Simulation summary

[PBEsol] ScGa2AlO6 in R3, neutral Al-on-Sc antisite, 40-atom cell, from the pure elements: E_form = 1.42 eV
[r2SCAN] R8 Ge in R-3, no. 148, neutral C in an interstitial position, 32-atom supercell, referenced to the pure elements (remark: doubtful: it includes the strain energy of another functional's geometry): E_form = 2.88 eV
[LDA] monoclinic W3MoS4Te4 in Pm, no. 6, neutral H in an interstitial position, 24-atom supercell, referenced to the pure elements (remark: doubtful: it includes the strain energy of another functional's geometry): E_form = 0.48 eV
[MACE-MPA-0 (machine-learned potential)] trigonal InBPAs in P3m1, no. 156, neutral As-on-P antisite, 36-atom supercell, referenced to the pure elements: E_form = 0.47 eV
[LDA] monoclinic WMo3S2Se6 in Cm, no. 8, neutral Mo vacancy (site 3 of 3), 24-atom supercell, referenced to the pure elements (remark: doubtful: it includes the strain energy of another functional's geometry): E_form = 5.24 eV
[PBE] trigonal Ga2NAs in P3m1, no. 156, neutral Ga vacancy (4-fold site), 36-atom supercell, referenced to the pure elements (remark: doubtful: it includes the strain energy of another functional's geometry): E_form = 0.08 eV
[PET-OMat-S (machine-learned potential)] Al2NP in R3m, neutral H interstitial, 28-atom cell, from the pure elements: E_form = 0.48 eV
[LAK] HfWCN in P3m1, neutral H interstitial, 36-atom cell, from the pure elements (remark: doubtful: it includes the strain energy of another functional's geometry): E_form = -0.44 eV